- CH3 adsorbed on Al/Ni-terminated NiAl(110) precovered with 22.4 Ni per nm², 0.94 nm² cell: rev-vdW-DF2 (remark: the surface itself rearranges; the program warned about an electronic state; the layer rearranges into a lower form than its reference) net Bader charge of the adsorbate -0.23 e, adsorption-induced work function change -0.41 eV, harmonic ν_max of the adsorbate 2999 cm^-1
- CH3 on O-precovered Ru(0001) (5.9 O/nm²), cell cross-section 1.02 nm^2: rev-vdW-DF2 net Bader charge of the adsorbate -0.22 e, adsorption-induced work function change -0.37 eV, harmonic ν_max of the adsorbate 2973 cm^-1
- Si2H6/C54-TiSi2(111) (Si termination, I precoverage 5.9 nm⁻²), cell cross-section 1.36 nm^2: rev-vdW-DF2 (remark: the layer has a lower arrangement that the search missed) net Bader charge of the adsorbate -0.03 e, adsorption-induced work function change 0.01 eV, harmonic ν_max of the adsorbate 2158 cm^-1
- adsorbed CH3N(CH2)CH2CH2N(CH3)CH3 on CoAl(110) (mixed Al/Co termination, I precoverage 2.2 nm⁻²), cell cross-section 0.91 nm^2: rev-vdW-DF2 net Bader charge of the adsorbate -0.48 e, adsorption-induced work function change -1.32 eV, harmonic ν_max of the adsorbate 3047 cm^-1
- CO-precovered (3.6 nm⁻²), Si-terminated CoSi2(111) with adsorbed SiHI2, cell cross-section 1.12 nm^2: rev-vdW-DF2 net Bader charge of the adsorbate 0.01 e, adsorption-induced work function change -0.12 eV, harmonic ν_max of the adsorbate 2087 cm^-1
- CO adsorbed on GaN(10-10), with one F on each top Ga and one H on each top N, coverage 1.01 per nm², intact: r2SCAN+rVV10 net Bader charge of the adsorbate 0.02 e, adsorption-induced vacuum level shift -0.14 eV
- adsorbed atomic H on Si-terminated NbSi2(10-12) precovered with 11.7 × 10¹⁴ O atoms/cm², cell cross-section 1.53 nm^2: rev-vdW-DF2 (remark: the surface itself rearranges; the layer has a lower arrangement that the search missed; may include a further rebuilding of the surface) net Bader charge of the adsorbate -0.61 e, adsorption-induced work function change 0.00 eV, harmonic ν_max of the adsorbate 1317 cm^-1
- hexafluoroacetylacetone (enol) adsorbed on fluorinated rutile SnO2(110), with 4.7 terminal F and 4.7 bridging F per nm², not dissociated, surface concentration 0.78E14 cm-2: r2SCAN+rVV10 (remark: the gap nearly closes, so it's sensitive to the cell and method) net Bader charge of the adsorbate 0.03 e, adsorption-induced vacuum level shift -0.39 eV
- SiH2CH3 adsorbate on the Si-terminated (011) surface of IrSi (axis setting b < a < c) precovered with 5.1 F atoms per nm², cell cross-section 1.57 nm^2: rev-vdW-DF2 net Bader charge of the adsorbate 0.74 e, adsorption-induced work function change -0.41 eV, harmonic ν_max of the adsorbate 3028 cm^-1
- HCOO(ads) on CO-precovered Ir(111) with a CO areal density of 7.8 × 10^14 cm⁻², cell cross-section 1.03 nm^2: rev-vdW-DF2 net Bader charge of the adsorbate -0.48 e, adsorption-induced work function change -0.30 eV, harmonic ν_max of the adsorbate 2977 cm^-1
- adsorption structure of CF3 on bare, non-hydroxylated m-HfO2(-111), not dissociated, surface concentration 0.76E14 cm-2: r2SCAN+rVV10 net Bader charge of the adsorbate 0.54 e, adsorption-induced vacuum level shift 0.11 eV, magnitude of the net Hirshfeld spin moment on the adsorbate 0.01 Bohr magnetons
- SiH4 adsorbed on Ni/Si-terminated NiSi(111) precovered with 1.9 Me-amd per nm², 1.54 nm² cell, Me-amd: N,N'-dimethylacetamidinate: rev-vdW-DF2 (remark: an adsorbed state may be short-lived; the search may have missed a lower arrangement of the layer) net Bader charge of the adsorbate -0.03 e, adsorption-induced work function change -0.20 eV, harmonic ν_max of the adsorbate 2172 cm^-1
- adsorbed AlH(CH3)2 on IrAl(110) (mixed Al/Ir termination, PF3 precoverage 2.9 nm⁻²), cell cross-section 1.02 nm^2: rev-vdW-DF2 (remark: a bond is so stretched that an adsorbate may be little more than its pieces) net Bader charge of the adsorbate 0.49 e, adsorption-induced work function change -0.06 eV, harmonic ν_max of the adsorbate 3027 cm^-1
- Si2Cl6 adsorbed on Si-terminated NiSi2(111) precovered with 5.2 CH2CHCH2 per nm², 1.15 nm² cell: rev-vdW-DF2 (remark: the surface itself rearranges; the layer has a lower arrangement that the search missed; the search may have missed a lower arrangement of the layer) net Bader charge of the adsorbate -0.01 e, adsorption-induced work function change 0.00 eV, harmonic ν_max of the adsorbate 584 cm^-1